Calculated properties

HSE06 hybrid DFT predicts that Mo₂W₄C₃ (Cm, #8) has a D(E) averaged from about 0.4 eV below to about 0.4 eV above E_F of 0.466 states/eV per atom.

r2SCAN+SOC predicts that AlNbTiN (P6̄m2, #187) has a D(E) averaged from about 0.4 eV below to about 0.4 eV above E_F of 0.429 states/eV per atom.

r2SCAN meta-GGA predicts that a Li-on-Ag substitution in Ag₂Au₄Pd₅ (P1̄, #2) (1 in 6) has an a-axis length of 4.903 angstrom, a b of 4.932 angstrom, a cell length c of 7.475 angstrom, a mean dopant–neighbour distance over the 12 closest atoms of 2.810 angstrom and a volume change per atom of -0.712 %.

PET-MAD-S 1.6 (machine-learned potential) predicts that Ga₅AlAg₂Ca₂ (Amm2, #38) has a bulk modulus B of 60 GPa.

DFT (PBEsol) predicts that neptunium dodecaboride (Fm3̄m, #225) has a cell volume per atom of 7.8 Å³/atom.

r2SCAN+D3(BJ)-ATM predicts that a neutral Sr monovacancy in Rh₄MgSr (F4̄3m, #216) (24-atom cell) has a D(E) averaged from about 0.4 eV below to about 0.4 eV above E_F of 1.018 states/eV per atom.

HSE06 hybrid DFT predicts that neutral He at an interstitial site in HfY₂P₃ (P3̄m1, #164) (24-atom cell, from the pure elements) (remark: doubtful: it includes the strain energy of another functional's geometry) has a formation enthalpy of 2.28 eV.

r2SCAN meta-GGA predicts that Mn2NiAs (F-43m) has a net spin moment of 1.21 μB per atom.

PET-OMAD-S (machine-learned potential) predicts that a neutral Sn self-interstitial in SnAuAg (F4̄3m, #216) (24-atom cell, from the pure elements) has a formation enthalpy of 0.94 eV.

DFT (PBEsol) predicts that an Er-on-Sc substitution in Al₄ScN₅ (I4̄m2, #119) (1 in 5) has an a-axis length of 3.163 angstrom, a cell length c of 22.51 angstrom, a mean dopant–neighbour distance over the 4 closest atoms of 2.154 angstrom and a volume change per atom of 0.773 %.

HSE06 hybrid DFT predicts that Al₄Fe₅W (P4/mmm, #123) has a computed energy gap of 0.00 eV.

r2SCAN meta-GGA predicts that a neutral Al vacancy (site 2 of 3) in GaAlAs2 (P3m1) (36-atom cell, from the pure elements) has a formation enthalpy of 4.41 eV.

HSE06 hybrid DFT predicts that the (100) facet of rubidium silver bismuth chloride (I4/m, #87) (7.3 Å film) has a surface energy σ of 0.15 J/m².

r2SCAN meta-GGA predicts that CdZnAg₂Sc₄ (C2/m, #12) has a cell volume per atom of 20.1 Å³/atom.

HSE06 hybrid DFT predicts that the (0001) facet of RhSr₃N₃ (P6₃/m, #176) (5.3 Å film) has an IP of 2.73 eV.

r2SCAN+rVV10 predicts that TaZr₂SiC₄ (P3m1, #156) has a computed energy gap of 0.00 eV.